When a single Ag adatom on bare TiC(100) is calculated with r2SCAN+rVV10 (remark: this method missed its lab check on barriers), the surface migration energy by the hopping mechanism, easiest direction is 0.198 eV.

When a single W adatom on two layers of pseudomorphic Re on Ru(0001) is calculated with PBEsol (remark: not checked against measurements; the added element's arrangement is assumed), the surface migration energy by the hopping mechanism, easiest direction is 0.424 eV.

When a single Zn adatom on Rh(110) is calculated with r2SCAN+rVV10 (remark: this method missed its lab check on barriers; the slab's magnetism may be an artefact), the surface migration energy by the hopping mechanism, easiest direction is 0.317 eV, the Ed (hopping, second easiest direction) is 1.123 eV and the activation energy for adatom exchange with a surface atom is 0.719 eV.

We ran PBEsol on Pd on 1L 1T-PtSe2 (one adsorbed atom) (remark: the same calculation in r2SCAN+rVV10 missed its lab check on barriers) and found that its surface migration energy by the hopping mechanism, easiest direction is 0.255 eV.

We ran RPBE on a single Ta_ad on clean NiSi(010) (standard Pnma setting, b shorter than a and c) (remark: the same calculation in r2SCAN+rVV10 missed its lab check on barriers; a lower route may have been missed; the adatom is metastable, as it's lower once it enters or rearranges the surface; it may sink or react before it hops; probably depends on the cell's size; the thin slab distorts; the surface is metastable, as it has a lower form) and found that its surface migration energy by the hopping mechanism, easiest direction is 1.445 eV.

We ran HSE06//r2SCAN+rVV10 on a single S adatom on monolayer 1T-PtS2 (remark: the same calculation in r2SCAN+rVV10 missed its lab check on barriers) and found that its surface migration energy by the hopping mechanism, easiest direction is 1.413 eV.

We ran r2SCAN+rVV10 on a single Cr adatom on Au(111) (remark: this method missed its lab check on barriers) and found that its surface migration energy by the hopping mechanism, easiest direction is 0.065 eV.

When a single adatom of Cu on Al(111) with one quarter of its top-layer sites taken by Ag is calculated with PBEsol (remark: not checked against measurements; the added element's arrangement is assumed), the surface migration energy by the hopping mechanism, easiest direction is 0.212 eV and the activation energy for adatom exchange with a surface atom is 0.514 eV.

We ran r2SCAN+rVV10 on a single W adatom on Pt(111) with a quarter monolayer of N (remark: not checked against measurements; the adatom is metastable, as it's lower once it enters or rearranges the surface; it may sink or react before it hops; the program warned about an electronic state; the added element's arrangement is assumed) and found that its surface migration energy by the hopping mechanism, easiest direction is 1.370 eV.

We ran r2SCAN+rVV10 on Au_1 on Nb(110) (remark: this method missed its lab check on barriers) and found that its surface migration energy by the hopping mechanism, easiest direction is 0.354 eV.

We ran r2SCAN+rVV10 on a single Ni adatom on 3% biaxially tensile-strained Ta(110) (remark: not checked against measurements; the program warned about an electronic state) and found that its surface migration energy by the hopping mechanism, easiest direction is 0.532 eV.

When a single Ir adatom on monolayer 1T-HfSe2 is calculated with HSE06//r2SCAN+rVV10 (remark: the same calculation in r2SCAN+rVV10 missed its lab check on barriers), the surface migration energy by the hopping mechanism, easiest direction is 0.370 eV.

We ran PBEsol on Sb_1 on W(110) (remark: the same calculation in r2SCAN+rVV10 missed its lab check on barriers) and found that its surface migration energy by the hopping mechanism, easiest direction is 0.655 eV.

When a single Pt adatom on Pd(100) is calculated with RPBE (remark: the same calculation in r2SCAN+rVV10 missed its lab check on barriers; the slab's magnetism may be an artefact), the surface migration energy by the hopping mechanism, easiest direction is 0.919 eV and the activation energy for adatom exchange with a surface atom is 0.621 eV.

When a single Pt adatom on F-terminated Si(111) (one F per surface Si atom) is calculated with PBEsol (remark: the same calculation in r2SCAN+rVV10 missed its lab check on barriers; the adatom is metastable, as it's lower once it enters or rearranges the surface; it lies within the top layers, so is no ordinary adatom; the saddle lies beneath the surface; an idealized termination), the surface migration energy by the hopping mechanism, easiest direction is 0.318 eV.

When a single B adatom on bare CoSi2(111), ending in a Si-Co-Si trilayer is calculated with r2SCAN+rVV10 (remark: this method missed its lab check on barriers; it lies within the top layers, so is no ordinary adatom), the surface migration energy by the hopping mechanism, easiest direction is 1.198 eV.

When a single Y adatom on bare RuAl(110) is calculated with rev-vdW-DF2 (remark: the same calculation in r2SCAN+rVV10 missed its lab check on barriers), the surface migration energy by the hopping mechanism, easiest direction is 0.534 eV and the Ed (hopping, second easiest direction) is 0.800 eV.

We ran RPBE on an isolated S adatom on the bare NiAl(110) surface (remark: the same calculation in r2SCAN+rVV10 missed its lab check on barriers) and found that its surface migration energy by the hopping mechanism, easiest direction is 0.521 eV.

We ran RPBE on Ag_1 on Mo(211) (remark: the same calculation in r2SCAN+rVV10 missed its lab check on barriers) and found that its surface migration energy by the hopping mechanism, easiest direction is 0.169 eV and its Ed (hopping, second easiest direction) is 0.609 eV.

We ran HSE06//r2SCAN+rVV10 on an isolated Pb atom on a single WS2 layer (remark: the same calculation in r2SCAN+rVV10 missed its lab check on barriers) and found that its surface migration energy by the hopping mechanism, easiest direction is 0.280 eV.

We ran r2SCAN+rVV10 on Ga on 1L 1T-SnS2 (one adsorbed atom) (remark: this method missed its lab check on barriers; may depend on the cell and k-mesh) and found that its surface migration energy by the hopping mechanism, easiest direction is 0.141 eV.

We ran HSE06//r2SCAN+rVV10 on a single Ti adatom on monolayer MoS2 under 3% of biaxial tension (remark: the same calculation in r2SCAN+rVV10 missed its lab check on barriers; the program warned about an electronic state; may depend on the cell and k-mesh; functionals disagree on its spin) and found that its surface migration energy by the hopping mechanism, easiest direction is 0.400 eV.

When an isolated C atom on a single MoTe2 layer is calculated with PBEsol (remark: the same calculation in r2SCAN+rVV10 missed its lab check on barriers; a lower route may have been missed; the adatom is metastable, as it's lower once it enters or rearranges the surface; it may sink or react before it hops; assumes that the spin changes freely along the path), the surface migration energy by the hopping mechanism, easiest direction is 1.900 eV.

We ran RPBE on a single Zr adatom on Re(0001) (remark: the same calculation in r2SCAN+rVV10 missed its lab check on barriers) and found that its surface migration energy by the hopping mechanism, easiest direction is 0.212 eV.

We ran rev-vdW-DF2 on an isolated Al adatom on the bare RuO2(110) surface (remark: the same calculation in r2SCAN+rVV10 missed its lab check on barriers) and found that its surface migration energy by the hopping mechanism, easiest direction is 0.514 eV and its Ed (hopping, second easiest direction) is 1.387 eV.

We ran RPBE on a single Si adatom on Zr(0001) (remark: the same calculation in r2SCAN+rVV10 missed its lab check on barriers; the program warned about an electronic state; the slab's magnetism may be an artefact) and found that its surface migration energy by the hopping mechanism, easiest direction is 0.109 eV.

When a single Ti adatom on Cu(111) under 1.5% of biaxial compression is calculated with RPBE (remark: not checked against measurements), the surface migration energy by the hopping mechanism, easiest direction is 0.004 eV.

We ran PBEsol on an isolated Sb adatom on the bare InP(110) surface (remark: the same calculation in r2SCAN+rVV10 missed its lab check on barriers) and found that its surface migration energy by the hopping mechanism, easiest direction is 0.233 eV and its Ed (hopping, second easiest direction) is 0.947 eV.

We ran r2SCAN+rVV10 on an isolated Hf atom adsorbed on the bare Ta termination of θ-TaN(0001) (remark: this method missed its lab check on barriers; the slab's magnetism may be an artefact) and found that its surface migration energy by the hopping mechanism, easiest direction is 0.283 eV.

When a single W adatom on 1.5% biaxially tensile-strained Ir(111) is calculated with r2SCAN+rVV10 (remark: not checked against measurements), the surface migration energy by the hopping mechanism, easiest direction is 0.679 eV.

We ran PBEsol on Na adatom/4H-SiC(0001):H (one H on each outermost Si) (remark: the same calculation in r2SCAN+rVV10 missed its lab check on barriers) and found that its surface migration energy by the hopping mechanism, easiest direction is 0.093 eV.

When an isolated Sn adatom on the clean (001) surface of tetragonal β-Mo2N-type W2N is calculated with RPBE (remark: the same calculation in r2SCAN+rVV10 missed its lab check on barriers; the surface is metastable, as it has a lower form), the surface migration energy by the hopping mechanism, easiest direction is 1.151 eV.